Simulation summary

Cd₃ZnO₄ in P-43m, cubic
functional: r2SCAN
electrons per atom (filled shells, Cd 4d): 9.9
band centre from the valence band top (filled shells, Cd 4d): -6.68 eV
electrons per atom (filled shells, Zn 3d): 9.9
band centre from the valence band top (filled shells, Zn 3d): -4.33 eV
electrons per atom (filled shells, O 2p): 5.3
band centre from the valence band top (filled shells, O 2p): -2.20 eV

Ti2Rh5Sn in Pbam
functional: r2SCAN
electrons per atom (filled shells, Ti 3d): 2.7
band centre from the Fermi level (filled shells, Ti 3d): -2.67 eV
electrons per atom (filled shells, Rh 4d): 8.3
band centre from the Fermi level (filled shells, Rh 4d): -2.85 eV
electrons per atom (filled shells, Sn 5s): 1.3
band centre from the Fermi level (filled shells, Sn 5s): -8.75 eV

Sr₃PuRe₂N₈ in P-3m1, trigonal
functional: r2SCAN
electrons per atom (filled shells, Pu 6d): 1.8
band centre from the valence band top (filled shells, Pu 6d): -3.88 eV
electrons per atom (filled shells, Pu 5f): 5.0
band centre from the valence band top (filled shells, Pu 5f): -1.27 eV
electrons per atom (filled shells, Re 5d): 4.2
band centre from the valence band top (filled shells, Re 5d): -4.96 eV

CaY₂Se₂S₂ in P2/m, monoclinic
functional: r2SCAN+rVV10
electrons per atom (filled shells, Y 4d): 1.8
electrons per atom (filled shells, Se 4p): 4.9
band centre from the valence band top (filled shells, Se 4p): -1.87 eV
electrons per atom (filled shells, S 3p): 4.9
band centre from the valence band top (filled shells, S 3p): -1.63 eV